tetragonal Sn₂Rh (space group I4/mcm, No. 140); MACE-MPA-0 (machine-learned potential); E_form: -0.42 eV per atom
rhombohedral Zn₆MgTe₇ (space group R3m, No. 160); HSE06; calculated minimum direct energy gap: 2.274 eV
Mo5GeSi4 (space group P4/mmm); PBEsol; E_form: -0.13 eV per atom
monoclinic Ga₄Te₃Se (space group Pm, No. 6); rVV10 (remark: without LO-TO splitting); highest optical phonon frequency at Γ: 267 cm⁻¹
Sc2ZrZn (space group P4/mmm); PET-MAD-S 1.6 (machine-learned potential) (remark: without LO-TO splitting); highest optical phonon frequency at Γ: 192 cm⁻¹
orthorhombic AlGa₃Sb₄ (space group Amm2, No. 38); HSEsol; cell volume per atom: 28.2 Å³ per atom
tetragonal In₄AuPtSc₆ (space group I4/mmm, No. 139); r²SCAN; near-Fermi-level density of states (DOS, window half-width ≈ 0.4 eV): 0.691 states/eV per atom
trigonal Co₂ZrP₂ (space group P-3m1, No. 164); MACE-MPA-0 (machine-learned potential); shear modulus (VRH average): 74.32 GPa; aggregate Young's modulus Y (VRH): 191.6 GPa; elastic stiffness constant C11: 227.6 GPa; elastic stiffness constant C12: 112.6 GPa; elastic stiffness constant C13: 104.0 GPa; elastic stiffness constant C33: 270.2 GPa
tetragonal InGe (space group P4/mmm, No. 123); r²SCAN; E_form: 0.31 eV per atom
orthorhombic Cd₂MgSSe₂ (space group Immm, No. 71); mTASK; electron effective mass m*: 0.27 m_e
Mg2Hg2Se3Te (space group P3m1); PBEsol; cell volume per atom: 29.1 Å³ per atom
tetragonal WMoSrBaO₈ (space group I-4m2, No. 119); LDA+U; calculated E_gap: 4.07 eV
hexagonal W₃Zr₃Ge₂Si (space group P-62m, No. 189); PBEsol (remark: without LO-TO splitting); highest optical phonon frequency at Γ: 434 cm⁻¹
orthorhombic RhNiMg₄ (space group Cmmm, No. 65); HSE06; minimum optical phonon frequency ω_min at the Γ point (imaginary modes negative): 143.9 cm⁻¹
cubic Mo₅Ta₃ (space group Im-3m, No. 229); mBEEF; near-Fermi-level density of states (DOS, window half-width ≈ 0.2 eV): 0.474 states/eV per atom
tetragonal Sb₄AlN₅ (space group I-4m2, No. 119); PBEsol; cell volume per atom: 16.3 Å³ per atom